Computed values

| formula | space group | functional | enthalpy of formation [eV/atom] |
|---|---|---|---|
| VMoSiGe₃ | Cm, monoclinic | DFT (PBEsol) | -0.30 |